Computed values

- ScGa5N6 (P3m1), substitutional As on the N site (AsN) (site 2 of 6), 1 in 18: DFT (PBEsol) calculated largest eigenvalue gap in the neighborhood of the Fermi level 1.092 eV, calculated E_LUMO − E_HOMO 1.092 eV
- LaCrCl6 (Fm-3m): optPBE-vdW (remark: doubtful) electron effective mass 0.81 m_e
- VNbO4 (C2/c): HISS calculated largest eigenvalue gap in the neighborhood of the Fermi level 3.232 eV, calculated E_LUMO − E_HOMO 3.232 eV, largest atomic spin magnetic moment 1.642 μ_B
- SrSn2 (P-3m1), substitutional Pb on the Sn site (PbSn), 1 in 18: hybrid DFT (HSE06) calculated E_LUMO − E_HOMO 0.000 eV
- Ag3Au5Sn (Imm2): optB88-vdW (remark: doubtful: it includes the strain energy of another functional's geometry) ΔEf -0.01 eV atom⁻¹
- Zr2WTiTe8 (P-1), substitutional Ta on the Zr site (TaZr), 1 in 6: OFR2 (remark: doubtful: it includes the strain energy of another functional's geometry) substitution energy E_sub 1.58 eV
- In2F3 (C2/m): AM05 bulk modulus K 36 GPa
- Y4CoPd (1 1 0) surface (C2/c), 12.7 Å film: hybrid DFT (HSE06) electron work function 3.20 eV